Simulation summary

## a-SiO₂ slab with 4.1 surface OH per nm², reaction O-[C6H15Si]* + Hf(NMe2)4 → O-Hf(NMe2)3* + [C6H15Si]NMe2 (Hf(NMe2)4 = tetrakis(dimethylamido)hafnium) at a full inhibitor layer of butyl(dimethylamino)dimethylsilane (bound by SiMe2(nBu)(NMe2) + H* → SiC6H15* + C2H7N; 2.1 per nm²), surface cell area 1.45 nm²
r²SCAN+rVV10 results
remark: not checked against measurements; from a constrained structure, not a true saddle; one patch of a glass that a learned potential made; the slab has a lower form; the true top may be higher
ΔE‡ relative to the separated reactants: 0.90 eV
activation barrier from the adsorbed state: 1.73 eV

## RuAl (space group Pm3̄m), Al randomly substituted for Ru, 2.8 defects per 100 lattice sites, i.e. 6% of the Ru sublattice, static lattice, directionally averaged
PBEsol + Kubo-Greenwood results
remark: not checked against measurements
residual (zero-temperature) resistivity: 25.3 micro-ohm cm
specific residual resistivity of the defects ρ0/c: 8.9 μΩ cm per % of sites

## amorphous InGaZnO_x (In/Ga/Zn molar ratio 1/3/2), O atom (bonded to 2 Ga and 1 Zn at 1.84 to 2.00 Å), quenched structure 4, no defects
HSE06 on r²SCAN geometries results
remark: such values missed their lab check; a learned potential made the glass
C_Q(¹⁷O): 6.05 MHz

## Ni(Me-amd)2 adsorbed on Al/Ni-terminated NiAl(110) precovered with 21.9 Ni per nm², 1.64 nm² cell, Me-amd: N,N'-dimethylacetamidinate
optB88-vdW//rev-vdW-DF2 results
remark: the same calculation in rev-vdW-DF2 missed its lab check on clean surfaces; the surface itself rearranges; the program warned about an electronic state; it binds differently on the clean surface
adsorption energy difference from the bare surface (positive if weaker): -0.52 eV

## the transition state of the gas-phase reaction CH3CH2SH + cyclo[OSiH2OSiH2OSiH2OSiH2] → CH3CH2SSiH2OSiH2OSiH2OSiH2OH, singlet path; second reactant: a molecular model of a siloxane ring of four Si; surface modeled: silica
ωB97X-D3(BJ) results
imaginary-mode wavenumber (magnitude): 524 cm^-1
sum of Hirshfeld atomic charges Σq over the fragment from reactant 1: 0.01 e

## wurtzite GaN alloyed with Mg and Zr at 8.33% and 8.33% of the cation sites, respectively, (0001) film, 0% biaxial strain, one Ga₄₀Mg₄Zr₄N₄₈ SQS
r²SCAN+rVV10 results
effective CN of Ga: 4.0
mean bond length at Ga sites: 1.950 Å
effective CN of Mg: 4.0
mean bond length at Mg sites: 2.059 Å
effective CN of Zr: 4.0
mean bond length at Zr sites: 2.060 Å

## Ca/Ti co-doped zinc-blende AlN (8.33% Ca and 8.33% Ti, as fractions of cation sites), relaxed lattice parameters and positions (zero stress), one Al₄₀Ca₄Ti₄N₄₈ SQS, no configurational averaging
LDA results
remark: not checked against measurements
lattice constant a: 4.423 Å

## a-InGaZnO₄, 10 non-hydroxyl O atoms (those within 4 Å of the defect) at interstitial H (charge +1; as a hydroxyl; nearest metals Zn at 2.3 Å, In at 2.5 Å, In at 2.6 Å, Ga at 2.8 Å and Zn at 3.0 Å)
r2SCAN results
remark: not checked against measurements; a learned potential made the glass; without the cell's charged background, about 0.2 eV higher per unit of positive charge
mean initial-state ΔEB(O 1s) relative to the same atoms with no defect: 0.16 eV